{"compound": "Al4C2SSe", "space_group": "I-4", "method": "PET-OMat-S (machine-learned potential)", "heat of formation [eV/atom]": -0.52}
{"compound": "PbHg4Te3Se2", "space_group": "C2/m, No. 12", "method": "DFT (r2SCAN)", "heat of formation [eV/atom]": -0.16}
{"compound": "NaGaSe2O8", "space_group": "C2/m", "method": "hybrid DFT (HSE06)", "heat of formation [eV/atom]": -1.10}
{"compound": "SnSi4Ge3C2", "space_group": "Imm2, No. 44", "method": "DFT (PBEsol)", "heat of formation [eV/atom]": 0.27}
{"compound": "SrPbFeBiO6", "space_group": "F-43m", "method": "DFT (r2SCAN)", "remark": "not the ground state; doubtful: the run may have ended in a false, metastable or unconverged electronic or spin state", "heat of formation [eV/atom]": -1.60}
{"compound": "Ba2AgPO6", "space_group": "I4/m, No. 87", "method": "DFT (r2SCAN)", "heat of formation [eV/atom]": -1.98}
{"compound": "W3MoS8", "space_group": "Pmm2, No. 25", "method": "HSE06+D3(BJ)", "heat of formation [eV/atom]": -1.04}
{"compound": "LiBaOH", "space_group": "P4/nmm, No. 129", "method": "DFT (PBEsol)", "heat of formation [eV/atom]": -1.57}
{"compound": "RbLi2CuS2", "space_group": "I4/mmm, No. 139", "method": "MACE-MPA-0 (machine-learned potential)", "heat of formation [eV/atom]": -1.01}
{"compound": "K2WOCl5", "space_group": "I4mm, No. 107", "method": "DFT (r2SCAN)", "heat of formation [eV/atom]": -1.78}
{"compound": "TiTaNb2C2", "space_group": "P3m1, No. 156", "method": "DFT (r2SCAN)", "heat of formation [eV/atom]": -0.67}
{"compound": "Sc3RuGaAl2Ge2", "space_group": "Amm2, No. 38", "method": "DFT (r2SCAN)", "heat of formation [eV/atom]": -0.84}